PBE+D3(BJ) gives In3GaSe3S in P3m1 ((0001)-plane biaxial strain: +1.6%) (remark: without LO-TO splitting) a highest phonon wavenumber at q = 0 (without LO–TO splitting) of 267 cm⁻¹. MACE-MPA-0 (machine-learned potential) gives Ta3CS2 in Amm2 (remark: doubtful: it relaxed to a cell whose proportions differ from the given one's by over 8%; without LO-TO splitting) a highest phonon wavenumber at q = 0 (without LO–TO splitting) of 444 cm⁻¹.